Calculated properties

Calculations on a two-dimensional crystal of VOBr (uniaxial ε = +2% along the shortest lattice translation) with CHGNet 0.3.0 (machine-learned potential) yield an energy relative to the unstrained structure of 1.381 meV atom⁻¹ and a uniaxial stress (tension positive) of 1.005 N/m.

With PET-OMat-S+D3(BJ) (machine-learned potential), we obtain for Bi₂Te₃ [R3̄m] (biaxially strained by +1.5% in the (0001) plane, cell otherwise fixed) an energy relative to the unstrained structure of 4.193 meV atom⁻¹ and an average in-plane stress (tensile positive) of 1.271 GPa.

Calculations on ordered Mg₀.₂₅Zn₀.₇₅O [Cm] (biaxially strained by +1.5% in the (001) plane) with rigid-ion Morse (force field) yield an energy relative to the unstrained structure of 2.591 meV atom⁻¹ and an average in-plane stress (tensile positive) of 2.335 GPa.

With PET-MAD-S 1.6 (machine-learned potential), we obtain for InGa₄Al₃Sb₈ [R3m] (biaxially strained by +1.2% in the (101̄0) plane) an energy relative to the unstrained structure of 2.680 meV atom⁻¹ and an average in-plane stress (tensile positive) of 1.147 GPa.

Calculations on 24R-SiC (biaxially strained by +1% in the (0001) plane, cell otherwise fixed) with Tersoff (force field) yield an energy relative to the unstrained structure of 3.842 meV atom⁻¹ and an average in-plane stress (tensile positive) of 5.819 GPa.

With PET-OMat-S+D3(BJ) (machine-learned potential), we obtain for BaSrTi₂O₆ [R3m] (biaxially strained by +2% in the (0001) plane, cell otherwise fixed) an energy relative to the unstrained structure of 10.08 meV atom⁻¹ and an average in-plane stress (tensile positive) of 6.009 GPa.

Calculations on MnSeTe [P21/c] (-2.4% uniaxial strain along [001]) with PET-OMat-S (machine-learned potential) yield an energy relative to the unstrained structure of 6.102 meV atom⁻¹ and an applied uniaxial stress (σ > 0 for tension) of -4.293 GPa.

Calculations on hexagonal La2O3 [P-3m1] (-0.8% biaxial strain in the (0001) plane) with DFT-r2SCAN yield an energy relative to the unstrained structure of 1.669 meV atom⁻¹ and an average in-plane stress (tensile positive) of -1.926 GPa.

Calculations on HgPbO₃ [R32] (biaxially strained by -1% in the (0001) plane) with DFT-PBEsol yield an energy relative to the unstrained structure of 1.983 meV atom⁻¹ and an average in-plane stress (tensile positive) of -2.098 GPa.

With DFT-PBEsol, we obtain for Li₂NbBiO₆ [R3] (biaxially strained by +3.6% in the (0001) plane) an energy relative to the unstrained structure of 15.96 meV atom⁻¹ and an average in-plane stress (tensile positive) of 6.062 GPa.

Calculations on epsilon-FeSi (biaxially strained by +1% in the (111) plane) with DFT-PBEsol yield an energy relative to the unstrained structure of 3.228 meV atom⁻¹ and an average in-plane stress (tensile positive) of 4.882 GPa.

Calculations on ordered Sn₀.₅Si₀.₁₂₅Ge₀.₃₇₅ [P3m1] (biaxially strained by -1.5% in the (0001) plane) with PET-MAD-S 1.6 (machine-learned potential) yield an energy relative to the unstrained structure of 4.209 meV atom⁻¹ and an average in-plane stress (tensile positive) of -1.584 GPa.

With PET-MAD-S 1.6 (machine-learned potential), we obtain for ZnWO₄ [P2/c] (shear strain of +1.5% between the [100] and [010] directions) an energy relative to the unstrained structure of 0.076 meV atom⁻¹ and a shear stress component of 0.235 GPa.

Calculations on ordered Sn₀.₂₅Si₀.₂₅Ge₀.₅ [P3m1] (-1.5% strain applied along the [11̄00] axis) with MACE-MPA-0 (machine-learned potential) yield an energy relative to the unstrained structure of 1.298 meV atom⁻¹ and an applied uniaxial stress (σ > 0 for tension) of -1.101 GPa.

Calculations on In₃AlNSb₃ [Pmm2] (biaxially strained by +1% in the (001) plane, cell otherwise fixed) with PET-OMat-S (machine-learned potential) yield an energy relative to the unstrained structure of 1.935 meV atom⁻¹ and an average in-plane stress (tensile positive) of 1.045 GPa.

With PET-OMAD-S (machine-learned potential), we obtain for TiSiC₂ [R3m] (+2.4% strain applied along the [0001] axis) an energy relative to the unstrained structure of 6.478 meV atom⁻¹ and an applied uniaxial stress (σ > 0 for tension) of 7.344 GPa.

Calculations on ordered Sn₀.₃Si₀.₇ [R3m] (biaxially strained by -2.4% in the (0001) plane, cell otherwise fixed) with r²SCAN+rVV10 yield an energy relative to the unstrained structure of 17.18 meV atom⁻¹ and an average in-plane stress (tensile positive) of -4.996 GPa.

Calculations on ScAlO₃ perovskite (biaxially strained by -1.2% in the (001) plane) with PET-MAD-S 1.6 (machine-learned potential) yield an energy relative to the unstrained structure of 3.687 meV atom⁻¹ and an average in-plane stress (tensile positive) of -5.396 GPa.

With vdW-DF-cx, we obtain for zinc-blende InP [F-43m] (+2.4% biaxial strain in the (110) plane) an energy relative to the unstrained structure of 11.24 meV atom⁻¹ and an average in-plane stress (tensile positive) of 2.822 GPa.

With DFT-PBEsol, we obtain for NaAgClBr [R3m] (biaxially strained by +1.5% in the (0001) plane) an energy relative to the unstrained structure of 1.217 meV atom⁻¹ and an average in-plane stress (tensile positive) of 0.629 GPa.

Calculations on calcite CaCO₃ [R3̄c] (shear strain of +1.5% between the [11̄00] and [0001] directions) with WC yield an energy relative to the unstrained structure of 0.290 meV atom⁻¹ and a shear stress component of 0.501 GPa.

With PET-OMat-S (machine-learned potential), we obtain for ψ-Au₃In₂ (under uniaxial strain of +1% in the [112̄0] direction, other dimensions fixed) an energy relative to the unstrained structure of 0.528 meV atom⁻¹ and an applied uniaxial stress (σ > 0 for tension) of 0.760 GPa.

Calculations on AlTaO₄ [Cmc2₁] (shear strain of +4.5% between the [001] and [010] directions) with PET-OMat-S (machine-learned potential) yield an energy relative to the unstrained structure of 7.484 meV atom⁻¹ and a shear stress component of 4.332 GPa.

With DFT (LDA), we obtain for TiMo₃S₄Se₄ [Pmm2] (biaxially strained by +3% in the (010) plane, cell otherwise fixed) an energy relative to the unstrained structure of 24.08 meV atom⁻¹ and an average in-plane stress (tensile positive) of 6.668 GPa.